DFT results

* Na₂LiTlF₆ (P2₁/c, monoclinic): r²SCAN formation energy relative to the convex hull 28 meV atom⁻¹, crystal binding energy relative to isolated atoms 3.74 eV per atom, density ρ 4.93 g/cc, E_form (SOC) -2.619 eV per atom
* K₂PbSc₂O₆ (C2/m, monoclinic): r²SCAN calculated band-gap energy 2.91 eV
* CaBiGaB₂O₇ (Cmm2, orthorhombic): r²SCAN r2SCAN Eg w/o SOC 4.17 eV
* Na₂CeTiS₄ (P2/m, monoclinic): r²SCAN volume 21.8 Å3/atom
* Ti2Fe2CoIrGa2 (P-4m2): r²SCAN product of resistivity and electron mean free path along the least favourable axis 313 ×10⁻¹⁶ Ω m²
* strontium chromate(VI) (SrCrO₄) (I4₁/amd, tetragonal): r²SCAN shifted to the HSE06 gap optical absorption edge at 1 μm⁻¹ (direct transitions only) 4.05 eV, calculated absorption edge offset above Eg 0.18 eV, optical absorption edge at 10 μm⁻¹ (direct transitions only) 4.36 eV, linear absorption coefficient (direct transitions, 589 nm) 0.00 per μm, theoretical maximum power conversion efficiency of a 0.5 μm thick solar cell from direct absorption 0.0 %
* Y₂Ru₂In (Immm, orthorhombic): r²SCAN interband ε2 at 0.5 eV 45, interband ε2 at 0.75 eV 26, interband ε2 at 1 eV 23, interband ε2 at 1.25 eV 38, interband ε2 at 1.5 eV 28, interband ε2 at 2 eV 19
* Ca₂Au₃AlGe₄ (P4̄m2, tetragonal): r²SCAN DOS(EF) 0.23 per eV per atom
* Ru₅ZnSi₄ (P4/mmm, tetragonal): r²SCAN product of resistivity and electron mean free path along the least favourable axis 35.9 ×10⁻¹⁶ Ω m²
* AgPd2Te2 (C2/m): r²SCAN dNN(Pd–Te) 2.72 angstrom, dNN(Ag–Pd) 2.83 angstrom
* Sr2Rh2Sn (Fdd2): r²SCAN width of the hyperbolic frequency range 0.00 eV, mean ε2 over 800–2500 nm (interband only, no Drude term) 28
* V₃MnFe₂ (P4/mmm, tetragonal): r²SCAN DOS(EF) 0.46 per eV per atom
* Mg₂Ir₅ZnSi₂ (P4/mbm, tetragonal): r²SCAN (remark: metallic, and in good metals electrons carry most of the heat) K/G 2.79, P-wave velocity VP 4.84 km s⁻¹, sound velocity vT (shear mode) 2.38 km s⁻¹, mean sound velocity vm 2.68 km s⁻¹, θ_Debye 325 K, κph,min 0.89 W m-1 K-1
* SrAu₆Ge₂ (P4/mmm, tetragonal): r²SCAN gold 5d occupation number per atom 9.7, centre of gravity of the occupied Au 5d states with respect to the Fermi energy -4.58 eV, germanium 4s occupation number per atom 1.5, centre of gravity of the occupied Ge 4s states with respect to the Fermi energy -9.20 eV, germanium 4p occupation number per atom 3.2, centre of gravity of the occupied Ge 4p states with respect to the Fermi energy -3.77 eV
* Zr₃Mn₂ (C2/c, monoclinic): r²SCAN volume 19.9 Å3/atom
* Zr₇As₄ (C2/m, monoclinic): r²SCAN volume 20.0 Å3/atom